ScNi2Sb (Fm-3m, #225) was studied in r2SCAN, where its density of states within about 0.2 eV of the Fermi energy equals 0.437 states/eV per atom and its ⟨v_F⟩ equals 3.862 10⁵ m/s. Within HSE06, PtNi3 (R-3m, #166) (remark: doubtful: it includes the strain energy of another functional's geometry) is found to have a ΔE_f of -0.17 eV/atom. Within PBEsol, CsVSe3 (C2221) is found to have a V/N of 27.3 Å³/atom. Within HSE06, the AgCl (100) surface (P4_2/mnm, #136) (film thickness 10.6 Å) is found to have a theoretical energy gap of 2.70 eV. In the lab, bulk AgCl (face-centred cubic, Fm-3m) shows a band gap of 3.3 eV. A neutral C interstitial in MnPt14Pd (P4/mmm) (32-atom cell) was studied in HSE06, where its density of states within about 0.4 eV of the Fermi energy equals 0.665 states/eV per atom, its electron spin polarization in an energy window around E_F equals -32.00 %, its total spin magnetic moment of the cell equals 20.6 Bohr magnetons and its highest spin moment of any atom equals 4.298 Bohr magnetons. Within r2SCAN-L, P substituting for V in rutile VO2 (P42/mnm) (1 in 8) is found to have a density of states within about 0.4 eV of the Fermi energy of 0.397 states/eV per atom, an electron spin polarization in an energy window around E_F of 97.87 %, a total spin magnetic moment of the cell of 8 Bohr magnetons and a highest spin moment of any atom of 1.223 Bohr magnetons. Ta9Nb2 (C2/m, #12) was studied in r2SCAN+SOC, where its density of states within about 0.4 eV of the Fermi energy equals 1.305 states/eV per atom. Within rev-vdW-DF2, a neutral B vacancy (site 2 of 5) in LiB6C (Amm2) (64-atom cell, from the pure elements) (remark: doubtful: it includes the strain energy of another functional's geometry) is found to have a formation enthalpy of 5.31 eV. Within rVV10, In3Ga3SeTe5 (Cm, #8) (remark: without LO-TO splitting) is found to have a highest phonon wavenumber at q = 0 (without LO–TO splitting) of 236 cm^-1. Hafnium at the antimony position (HfSb) in Ba3NiSb2O9 (P-3m1, #164) (1 out of 4) was studied in r2SCAN+rVV10, where its total spin magnetic moment of the cell equals 5 Bohr magnetons and its highest spin moment of any atom equals 1.950 Bohr magnetons. Cu2Sb-type MnAlGe was studied in LDA, where its density of states within about 0.2 eV of the Fermi energy equals 0.586 states/eV per atom, its electron spin polarization in an energy window around E_F equals -16.51 % and its highest spin moment of any atom equals 2.161 Bohr magnetons. In the lab, it shows an ordered moment of 1.7 μB (Cu2Sb type, for Mn, M(I) site). Within r2SCAN, CoCu7 (P2_1/m, #11) (remark: doubtful) is found to have a modulus of rigidity (Hill average) of 55.61 GPa, a VRH Young's modulus of 149.9 GPa, a Poisson's ratio ν_H in the Hill approximation of 0.348, a polycrystalline longitudinal elastic wave velocity v_l of 5.104 km s⁻¹, a polycrystalline shear wave velocity of 2.466 km s⁻¹ and a Debye temperature from elastic constants of 366.3 K. Within HSE06, Ca2BiI (R-3m, #166) is found to have a theoretical maximum bandgap in the neighbourhood of the Fermi energy of 1.666 eV and a theoretical gap between the highest occupied and lowest unoccupied levels of 1.666 eV. Within HSE06, indium at the tin position (InSn) (next to 1 Ge, 1 Si and 2 Sn) in ordered Sn0.375Ge0.375Si0.25 (Pm, #6) (1 out of 12) (remark: doubtful: it includes the strain energy of another functional's geometry) is found to have an energy of substitution of 0.16 eV. Within PET-MAD-S 1.6 (machine-learned potential), the (010) surface of Y5ZrSb6 (C2/m) (6.4 Å film) is found to have a specific surface energy of 1.17 J/m². The (110) surface of V5W4Cr (P4/mmm) (4.3 Å film) was studied in HSE06, where its density of states within about 0.2 eV of the Fermi energy equals 1.036 states/eV per atom. A neutral tellurium monovacancy (VTe) (site 1 of 4) in TiPt3Te8 (P-3m1, #164) (36 atoms/cell) was studied in HISS, where its density of states within about 0.4 eV of the Fermi energy equals 0.316 states/eV per atom. the CaIrFeGe2 (100) surface (I-4m2, #119) (film thickness 8.1 Å) was studied in PBEsol, where its work function Φ equals 4.09 eV. Within PBEsol, a (110) surface slab of Pd8Cu (≈12-Å-thick layer, film plane {100} in the underlying cubic frame, outermost Pd exchanged for Ni) is found to have a mean nearest-neighbour distance of 2.530 angstrom, a thickness between the outermost atoms of 9.002 angstrom and a separation between a replacement atom and the closest atom in the rest of the thin film of 2.457 angstrom. Within vdW-DF2, the Ni4Zn (110) surface (I4/m, #87) (film thickness 3.9 Å) (remark: doubtful: it includes the strain energy of another functional's geometry) is found to have a specific surface energy of 2.03 J/m². Within r2SCAN, a neutral ruthenium monovacancy (VRu) (site 2 of 2) in NbWRu2O8 (Pmmm, #47) (36-atom host supercell, chemical potentials taken from the elemental phases) is found to have a formation enthalpy of 1.56 eV. Nickel at the platinum position (NiPt) (14-fold site) in CaSc2Pt3 (P4/mmm, #123) (1 out of 12) was studied in LDA, where its density of states within about 0.4 eV of the Fermi energy equals 0.524 states/eV per atom. Within PBEsol+DMFT, a (10-11) surface slab of VSn (thickness t ≈ 8 Å) is found to have a maximum dynamically screened moment of a d shell in the paramagnetic state of 0.737 Bohr magnetons, a largest instantaneous d-shell magnetic moment of 2.086 Bohr magnetons and a quasiparticle mass enhancement of 1.513. Within PBEsol, ordered Pd4Te0.5Se0.5 (C2, #5) (remark: doubtful: the cell and its end members may not have kept one structure) is found to have an excess enthalpy over a mechanical mixture of Fdd2 Pd4Te and Fdd2 Pd4Se of -7.336 meV atom⁻¹.